{"compound": "MgCdTe2", "space_group": "P-4m2", "method": "DFT-HSE06", "calculated direct band gap [eV]": 2.305}